DFT results

Tl2HfCl6 [Fm-3m] by the Bethe-Salpeter equation (on r²SCAN's bands) -> binding energy of the lowest singlet exciton by the Bethe-Salpeter equation 1.265 eV, height of the first bright exciton above the lowest singlet 312 meV, separation of the lowest singlet from the first that isn't dark 312 meV, total oscillator strength of the first bright exciton 2.59 per nm³, best-polarised oscillator strength of the first bright exciton 2.6 per nm³, height of the lowest singlet exciton above the lowest triplet 194.0 meV
Cs2RbBr3 [P4/mmm] by the Bethe-Salpeter equation (on r²SCAN's bands) -> binding energy of the lowest singlet exciton by the Bethe-Salpeter equation 0.637 eV, height of the lowest singlet exciton above the lowest triplet 173.7 meV
Sillén X1 phase BiBaO2Br by the Bethe-Salpeter equation (on r²SCAN's bands) -> binding energy of the lowest singlet exciton by the Bethe-Salpeter equation 0.779 eV, height of the first bright exciton above the lowest singlet 445 meV, total oscillator strength of the first bright exciton 1.21 per nm³, best-polarised oscillator strength of the first bright exciton 3.6 per nm³, height of the lowest singlet exciton above the lowest triplet 207.2 meV
monoclinic AlFr3Cl6 [P21/m, no. 11] by the Bethe-Salpeter equation (on r²SCAN's bands) -> binding energy of the lowest singlet exciton by the Bethe-Salpeter equation 0.789 eV, separation of the lowest singlet from the first that isn't dark 216 meV, height of the lowest singlet exciton above the lowest triplet 126.1 meV
orthorhombic Ta3O7F [Cmm2, no. 35] by the Bethe-Salpeter equation (on r²SCAN's bands) -> binding energy of the lowest singlet exciton by the Bethe-Salpeter equation 0.234 eV, separation of the lowest singlet from the first that isn't dark 234 meV, height of the lowest singlet exciton above the lowest triplet 1.1 meV
tetragonal dipotassium tellurate (K2TeO4) [I4/mmm, no. 139], gap: HSE06 by the Bethe-Salpeter equation (on r²SCAN's bands) -> binding energy of the lowest singlet exciton by the Bethe-Salpeter equation 0.881 eV, height of the lowest singlet exciton above the lowest triplet 299.9 meV
monoclinic N3S4Br [P21/m, no. 11] by the Bethe-Salpeter equation (on r²SCAN's bands) -> binding energy of the lowest singlet exciton by the Bethe-Salpeter equation 1.111 eV, height of the lowest singlet exciton above the lowest triplet 245.8 meV
rhombohedral lithium calcium hexafluoroaluminate (LiCaAlF6) [R3, no. 146] by the Bethe-Salpeter equation (on r²SCAN's bands) -> binding energy of the lowest singlet exciton by the Bethe-Salpeter equation 1.795 eV, height of the first bright exciton above the lowest singlet 0.000 meV, total oscillator strength of the first bright exciton 0.50 per nm³, best-polarised oscillator strength of the first bright exciton 0.8 per nm³, height of the lowest singlet exciton above the lowest triplet 182.9 meV
cristobalite-like boron orthophosphate by the Bethe-Salpeter equation (on r²SCAN's bands) -> binding energy of the lowest singlet exciton by the Bethe-Salpeter equation 1.386 eV, height of the first bright exciton above the lowest singlet 676 meV, height of the lowest singlet exciton above the lowest triplet 457.4 meV
K2CSe3 [C2/c], gap: HSE06 by the Bethe-Salpeter equation (on r²SCAN's bands) -> binding energy of the lowest singlet exciton by the Bethe-Salpeter equation 1.408 eV, height of the first bright exciton above the lowest singlet 757 meV, total oscillator strength of the first bright exciton 0.52 per nm³, best-polarised oscillator strength of the first bright exciton 1.6 per nm³, height of the lowest singlet exciton above the lowest triplet 216.9 meV
rock-salt barium sulphide [Fm-3m, no. 225] by the Bethe-Salpeter equation (on r²SCAN's bands) -> binding energy of the lowest singlet exciton by the Bethe-Salpeter equation 0.286 eV, height of the first bright exciton above the lowest singlet 20 meV, total oscillator strength of the first bright exciton 1.87 per nm³, best-polarised oscillator strength of the first bright exciton 1.9 per nm³, height of the lowest singlet exciton above the lowest triplet 41.7 meV
orthorhombic RbCs2I3 [Immm, no. 71] by the Bethe-Salpeter equation (on r²SCAN's bands) -> binding energy of the lowest singlet exciton by the Bethe-Salpeter equation 0.761 eV, height of the first bright exciton above the lowest singlet 0.000 meV, separation of the lowest singlet from the first that isn't dark 0.000 meV, total oscillator strength of the first bright exciton 1.93 per nm³, best-polarised oscillator strength of the first bright exciton 5.8 per nm³
AlPO4 [I-4], gap: HSE06 by the Bethe-Salpeter equation (on r²SCAN's bands) -> binding energy of the lowest singlet exciton by the Bethe-Salpeter equation 1.515 eV, height of the first bright exciton above the lowest singlet 1375 meV
cubic YLiCs2F6 [Fm-3m, no. 225] by the Bethe-Salpeter equation (on r²SCAN's bands) -> binding energy of the lowest singlet exciton by the Bethe-Salpeter equation 2.471 eV, height of the first bright exciton above the lowest singlet 197 meV, total oscillator strength of the first bright exciton 0.90 per nm³, best-polarised oscillator strength of the first bright exciton 0.9 per nm³, height of the lowest singlet exciton above the lowest triplet 303.8 meV
tetragonal Ca2CsBr5 [I4/mcm, no. 140], gap: HSE06 by the Bethe-Salpeter equation (on r²SCAN's bands) -> binding energy of the lowest singlet exciton by the Bethe-Salpeter equation 0.951 eV, height of the first bright exciton above the lowest singlet 182 meV, total oscillator strength of the first bright exciton 0.27 per nm³, best-polarised oscillator strength of the first bright exciton 0.4 per nm³, height of the lowest singlet exciton above the lowest triplet 19.0 meV
orthorhombic Be2CaNaF7 [Pna21, no. 33] by the Bethe-Salpeter equation (on r²SCAN's bands) -> binding energy of the lowest singlet exciton by the Bethe-Salpeter equation 1.533 eV, height of the first bright exciton above the lowest singlet 107 meV, separation of the lowest singlet from the first that isn't dark 0.000 meV, total oscillator strength of the first bright exciton 0.24 per nm³, best-polarised oscillator strength of the first bright exciton 0.7 per nm³, height of the lowest singlet exciton above the lowest triplet 57.9 meV
Cs5S2Cl [P212121], gap: HSE06 by the Bethe-Salpeter equation (on r²SCAN's bands) -> binding energy of the lowest singlet exciton by the Bethe-Salpeter equation 0.489 eV
monoclinic VBaLiO4 [Cc, no. 9], gap: HSE06 by the Bethe-Salpeter equation (on r²SCAN's bands) -> binding energy of the lowest singlet exciton by the Bethe-Salpeter equation 2.553 eV, height of the lowest singlet exciton above the lowest triplet 309.7 meV